| crystal | space group | case | theory | theoretical band gap [eV] |
|---|---|---|---|---|
| thorium tetrachloride (ThCl₄) | I4₁/a, No. 88 | (100) surface plane, film thickness 9.7 Å | HISS | 6.33 |